DFT results

TiB (titanium monoboride) in #63 by r2SCAN meta-GGA -> single-crystal elastic constant C44 196 GPa, single-crystal elastic constant C55 241 GPa, single-crystal elastic constant C66 197 GPa
RuSbAs in Pmn21 by r2SCAN meta-GGA -> single-crystal elastic constant C11 233 GPa, single-crystal elastic constant C12 92.8 GPa, single-crystal elastic constant C13 37.6 GPa, single-crystal elastic constant C22 278 GPa, single-crystal elastic constant C23 93.5 GPa, single-crystal elastic constant C33 335 GPa